rhombohedral Pb2SnBr6 (lead tin bromide) (R-3m) by rSCAN => electron band mass 0.46 m_e
orthorhombic La4 S3 Se3 (Pmc2_1) by r²SCAN+SOC => electron band mass 0.48 m_e
Rb2Ag2ThO4 (C2/m) by HSE12 => electron band mass 0.59 m_e
LiHfRhGe (F-43m) by WC => electron band mass 0.54 m_e
trigonal SrCaLi2P2 (strontium calcium lithium phosphide) (P-3m1) by r2SCAN => electron band mass 0.49 m_e
orthorhombic Al4 As2 In1 P3 (Imm2) by TASK (remark: doubtful) => electron band mass 0.33 m_e
monoclinic CdHgZn2Te4 (cadmium mercury zinc telluride) (Cm) by TASK => electron band mass 0.10 m_e
monoclinic S4 Te1 Zr1 (C2/m) by r²SCAN+D3(BJ) (remark: doubtful) => electron band mass 0.27 m_e
KTlZn2F6 (Fm-3m) by WC => electron band mass 0.70 m_e
orthorhombic Na2CdBr4 (sodium cadmium bromide) (Cmmm) by r2SCAN => electron band mass 0.39 m_e
monoclinic Cl1 I1 Mg1 O2 Pb1 Sr1 (Cm) by mBJ => electron band mass 0.83 m_e
orthorhombic Ba2CaS3 (barium calcium sulfide) (Immm) by r2SCAN (remark: doubtful) => electron band mass 0.44 m_e
tetragonal S1 Se3 Sr4 (P4/mmm) by r2SCAN (remark: doubtful) => electron band mass 0.40 m_e
rhombohedral Sr2BiNbO6 (strontium bismuth niobium oxide) (R-3) by PBEsol => electron band mass 0.51 m_e
Ba2SrTeS2 (Cm) by TM (remark: doubtful) => electron band mass 0.44 m_e
triclinic Br5 I3 Pt4 (P1) by r2SCAN => electron band mass 0.90 m_e
RbKAg2Se2 (P-3m1) by r2SCAN => electron band mass 0.09 m_e
AlNbO4 (Pnc2) by BLYP+U (remark: doubtful) => electron band mass 3.09 m_e
tetragonal As1 Na1 O1 Sr2 (P4/mmm) by PBEsol => electron band mass 0.18 m_e
hexagonal LiBa2AgP2 (lithium barium silver phosphide) (P-6m2) by HSE06 => electron band mass 0.43 m_e
AlInSi2O7 (C2) by r²SCAN+D4 => electron band mass 0.46 m_e
Ir4P4TeS3 (R3) by LDA => electron band mass 0.54 m_e
LiZrRuAs (F-43m) by HSE06 => electron band mass 0.65 m_e
Ca2MgS3 (P-3m1) by SCAN => electron band mass 0.45 m_e